DFT results

DFT-r2SCAN predicts that Ru-99 Mossbauer data on V4Cr3Ru2 [No. 164] has a δ(Ru) relative to metallic Ru of 0.23 mm/s, a Mössbauer quadrupole coupling of ruthenium of 0.00 mm/s, a Vzz(Ru) of -0.028 ×10²¹ V/m² and an asymmetry parameter η of the Ru EFG tensor of 0.00.
DFT-r2SCAN predicts that Ru-99 Mossbauer data on Ta5Ru [No. 12] has a δ(Ru) relative to metallic Ru of -0.01 mm/s, a Mössbauer quadrupole coupling of ruthenium of 0.60 mm/s, a Vzz(Ru) of 7.78 ×10²¹ V/m² and an asymmetry parameter η of the Ru EFG tensor of 0.49.
DFT-r2SCAN predicts that Ru-99 Mossbauer data on Ca4Mn3RuSi4 [No. 115] has a δ(Ru) relative to metallic Ru of -0.28 mm/s, a Mössbauer quadrupole coupling of ruthenium of 0.16 mm/s, a Vzz(Ru) of 2.03 ×10²¹ V/m² and an asymmetry parameter η of the Ru EFG tensor of 0.00.
DFT-r2SCAN predicts that Ru-99 Mossbauer data on RuPt2 [No. 71] has a δ(Ru) relative to metallic Ru of -0.36 mm/s and a Mössbauer quadrupole coupling of ruthenium of 0.03 mm/s.
DFT-r2SCAN predicts that the 99Ru Mössbauer spectrum of NiRuAs4 [P2/m] has a δ(Ru) relative to metallic Ru of -0.40 mm/s, a Mössbauer quadrupole coupling of ruthenium of 1.04 mm/s, a Vzz(Ru) of 13.4 ×10²¹ V/m² and an asymmetry parameter η of the Ru EFG tensor of 0.67.
DFT-r2SCAN gives the 99Ru Mössbauer spectrum of ScHfNiRu [F-43m] a δ(Ru) relative to metallic Ru of 0.19 mm/s and a Mössbauer quadrupole coupling of ruthenium of 0.00 mm/s.
DFT-r2SCAN predicts that Ru-99 Mossbauer data on Ru2Rh3 [No. 12] has a δ(Ru) relative to metallic Ru of -0.04 mm/s, a Mössbauer quadrupole coupling of ruthenium of -0.10 mm/s, a Vzz(Ru) of -1.31 ×10²¹ V/m² and an asymmetry parameter η of the Ru EFG tensor of 0.33.
DFT-r2SCAN gives Ru-99 Mossbauer data on MgRu4Sn3 [No. 139] a δ(Ru) relative to metallic Ru of -0.72 mm/s, a Mössbauer quadrupole coupling of ruthenium of 0.14 mm/s, a Vzz(Ru) of 1.76 ×10²¹ V/m² and an asymmetry parameter η of the Ru EFG tensor of 0.64.